Calculated properties

When a Cl atom (in Cl3Ti; bonded to Ti) of the adsorbed product of the step TiCl3* → TiCl2* + Cl* (earlier: TiCl4 dissociates at its bond to Cl) on clean (-111)-oriented monoclinic HfO₂ surface (surface coverage 0.76 nm⁻²) is calculated with PBEsol ΔSCF on r2SCAN+rVV10 geometries (remark: not checked against measurements; the product may have lower forms), the core-level Cl 2p3/2 binding-energy shift (relative to Cl bonded to Ti in gaseous TiCl4) is -2.04 eV. We ran RPBE ΔSCF on r2SCAN+rVV10 geometries on a Cl atom (bonded to Ge; one of 3 alike) of intact adsorbed GeCl4 on Ru(0001) slab with an ordered (2×2) overlayer of O adatoms in threefold hcp positions (¼ monolayer) (surface coverage 0.99 nm⁻²) (remark: not checked against measurements; at best metastable, as a reacted form is lower) and found that its core-level Cl 2p3/2 binding-energy shift (relative to Cl bonded to Ge in gaseous GeCl4, after adding the adsorbate-free surface's work function) is -2.21 eV.